{"formula": "gas-phase dissociation nPr → CH3CH2CH + H", "case": "parent molecule: propyl radical", "xc": "B2GP-PLYP-D3(BJ)//ωB97X-D3(BJ)", "remark": "not checked against measurements; a ground state's spin is unsure", "bond dissociation energy at 0 K [eV]": 4.55}
{"formula": "fluorinated anatase TiO2(101) with an F coverage of 10.3 nm⁻²", "case": "top Ti atom (originally bonded to 4 O and 2 F) carrying 3 Cl (the surface has 3 F fewer), 1.16 nm^2 surface supercell", "xc": "r2SCAN+rVV10", "remark": "a state may be metastable", "Bader charge of the Ti atom [e]": 2.21, "total Bader charge of the ligands [e]": -1.63, "outward displacement of the Ti atom [Å]": 1.95, "length of the Ti atom's shortest bond to the surface [Å]": 1.79, "number of the Ti atom's remaining bonds to the surface": 2}